DFT results

selenium-doped GaAlAs2 (P-4m2) with [Se_As] = 1.4×10²¹ cm⁻³ (6.25% of that sublattice), ordered alloy, periodically repeated neutral dopants, lattice constants fixed at the undoped r2SCAN values, no SOC; DFT (r2SCAN) (remark: the same calculation in HSE06 missed its lab check); cc component of the optical mass tensor for undoped host bands rigidly filled to the same electron density 0.409 mₑ; optical mass tensor component normal to c for undoped host bands rigidly filled to the same electron density 0.348 mₑ
Si3Ge (space group P-4m2) in which Be replaces 6.25% of the Ge atoms (7.5×10²⁰ cm⁻³), ordered alloy, periodically repeated neutral dopants, lattice constants fixed at the undoped r2SCAN values, no SOC; DFT (r2SCAN) (remark: the same calculation in HSE06 missed its lab check); optical mass for E ∥ c in the rigid-band model of the undoped crystal at matched hole density 0.374 mₑ; conductivity effective mass perpendicular to c for the undoped host with rigid bands at the same hole concentration 0.373 mₑ
2H-WS2 (P63/mmc) with V on 3.12% of the W sites (5.7×10²⁰ cm⁻³), bulk layered crystal, periodic array of neutral dopants, at the undoped r2SCAN+rVV10 lattice, no spin-orbit coupling; TASK on r2SCAN+rVV10 geometries (remark: the same calculation in HSE06 missed its lab check); optical mass for E ∥ c in the rigid-band model of the undoped crystal at matched hole density 0.914 mₑ; conductivity effective mass perpendicular to c for the undoped host with rigid bands at the same hole concentration 0.675 mₑ
InN:O (P6₃mc) with [O] = 8.9×10²⁰ cm⁻³ (2.78% of N sites), periodically repeated neutral dopants, lattice constants fixed at the undoped r2SCAN values, no SOC; LAK on r2SCAN geometries (remark: the same calculation in HSE06 missed its lab check); cc component of the optical mass tensor for undoped host bands rigidly filled to the same electron density 0.391 mₑ; optical mass tensor component normal to c for undoped host bands rigidly filled to the same electron density 0.425 mₑ
Si3Ge (space group P-4m2) in which Tl replaces 1.04% of the Si atoms (3.8×10²⁰ cm⁻³), chemically ordered alloy, neutral supercell dopants, site coordinated by 2 Si + 2 Ge, host r2SCAN lattice constants, mm2 site symmetry, SOC neglected; TASK on r2SCAN geometries (remark: the same calculation in HSE06 missed its lab check; another form is close in energy, and other methods may prefer it); optical mass for E ∥ c in the rigid-band model of the undoped crystal at matched hole density 0.293 mₑ; conductivity effective mass perpendicular to c for the undoped host with rigid bands at the same hole concentration 0.296 mₑ
magnesium-doped GaAlAs2 (P-4m2) with [Mg_Ga] = 1.4×10²¹ cm⁻³ (12.5% of that sublattice), ordered alloy, periodically repeated neutral dopants, lattice constants fixed at the undoped r2SCAN values, no SOC; HSE06 on r2SCAN geometries (remark: this method missed its lab check); optical mass for E ∥ c in the rigid-band model of the undoped crystal at matched hole density 0.493 mₑ; conductivity effective mass perpendicular to c for the undoped host with rigid bands at the same hole concentration 0.495 mₑ
rutile GeO2 (P42/mnm) with W on 4.17% of the Ge sites (1.5×10²¹ cm⁻³), periodic array of neutral dopants, at the undoped r2SCAN lattice, site symmetry mmm, no spin-orbit coupling; DFT (r2SCAN) (remark: the same calculation in HSE06 missed its lab check; another form is close in energy, and other methods may prefer it; dopant states pin the Fermi level, so the carrier count is an estimate); cc component of the optical mass tensor for undoped host bands rigidly filled to the same electron density 0.249 mₑ; optical mass tensor component normal to c for undoped host bands rigidly filled to the same electron density 0.315 mₑ
2H-MoTe2:Br (P63/mmc, [Br] = 4.1×10²⁰ cm⁻³, 1.56% of Te sites), bulk layered crystal, periodic neutral dopants, undoped r2SCAN+rVV10 lattice, site symmetry 3m, no SOC; TASK on r2SCAN+rVV10 geometries (remark: the same calculation in HSE06 missed its lab check; another form is close in energy, and other methods may prefer it); cc component of the optical mass tensor for undoped host bands rigidly filled to the same electron density 1.20 mₑ; optical mass tensor component normal to c for undoped host bands rigidly filled to the same electron density 0.593 mₑ
2H-MoSe2:Sb (P63/mmc, [Sb] = 3.2×10²⁰ cm⁻³, 1% of Se sites), bulk layered material, ordered neutral dopants, lattice constants fixed at pristine r2SCAN+rVV10 values, SOC neglected; LAK on r2SCAN+rVV10 geometries (remark: the same calculation in HSE06 missed its lab check); optical mass for E ∥ c in the rigid-band model of the undoped crystal at matched hole density 1.14 mₑ; conductivity effective mass perpendicular to c for the undoped host with rigid bands at the same hole concentration 0.869 mₑ
rutile GeO2 (P42/mnm) containing 2.2×10²¹ cm⁻³ substitutional Cl on O sites (3.12% site fraction), periodically repeated neutral dopants, lattice constants fixed at the undoped r2SCAN values, no SOC; HSE06 on r2SCAN geometries (remark: this method missed its lab check); cc component of the optical mass tensor for undoped host bands rigidly filled to the same electron density 0.464 mₑ; optical mass tensor component normal to c for undoped host bands rigidly filled to the same electron density 0.572 mₑ
rhombohedral (R3m) InGaZnO4 in which 6.25% of the Zn is replaced by Sn ([Sn] = 7.7×10²⁰ cm⁻³), periodically doped crystal, Ga and Zn segregated by layer, neutral dopants, cell held at the pristine r2SCAN size and shape, no spin-orbit interaction; DFT (r2SCAN) (remark: the same calculation in HSE06 missed its lab check); cc component of the optical mass tensor for undoped host bands rigidly filled to the same electron density 0.606 mₑ; optical mass tensor component normal to c for undoped host bands rigidly filled to the same electron density 0.458 mₑ
InAlP2(P-4m2):C_P 6.25%, 1.4×10²¹ cm⁻³, ordered alloy, periodically repeated neutral dopants, lattice constants fixed at the undoped r2SCAN values, no SOC; HSE06 on r2SCAN geometries (remark: this method missed its lab check); optical mass for E ∥ c in the rigid-band model of the undoped crystal at matched hole density 0.690 mₑ; conductivity effective mass perpendicular to c for the undoped host with rigid bands at the same hole concentration 0.656 mₑ
Zn2SnO4 (P4122) doped with 1.5×10^21 cm^-3 Ce on Zn sites (6.25% substitution), r2SCAN cell dimensions of the dopant-free crystal, periodic neutral dopants on 4-coordinate sites with O ligands, local point group 2, spin-orbit effects excluded; TASK on r2SCAN geometries (remark: the same calculation in HSE06 missed its lab check); cc component of the optical mass tensor for undoped host bands rigidly filled to the same electron density 0.482 mₑ; optical mass tensor component normal to c for undoped host bands rigidly filled to the same electron density 0.489 mₑ
2H-WSe2:Br (P63/mmc, [Br] = 3.2×10²⁰ cm⁻³, 1% of Se sites), bulk layered material, ordered neutral dopants, lattice constants fixed at pristine r2SCAN+rVV10 values, SOC neglected; r2SCAN on r2SCAN+rVV10 geometries (remark: the same calculation in HSE06 missed its lab check); cc component of the optical mass tensor for undoped host bands rigidly filled to the same electron density 0.511 mₑ; optical mass tensor component normal to c for undoped host bands rigidly filled to the same electron density 0.562 mₑ
P63mc phase of InN incorporating 2.0×10²¹ O atoms per cm³ in place of 6.25% of its N atoms, periodically repeated neutral dopants, lattice constants fixed at the undoped r2SCAN values, no SOC; HSE06 on r2SCAN geometries (remark: this method missed its lab check); cc component of the optical mass tensor for undoped host bands rigidly filled to the same electron density 0.496 mₑ; optical mass tensor component normal to c for undoped host bands rigidly filled to the same electron density 0.536 mₑ